DFT results

I6KLaLiNa (space group R3) / DFT (LDA) / volume 37.3 A^3/atom